Computed values

[r²SCAN] Hf3Se4STe, sheet (remark: doubtful: it includes the strain energy of another functional's geometry): energy of mixing from Hf3Se5Te and Hf3S5Te as such sheets = 0.763 meV/atom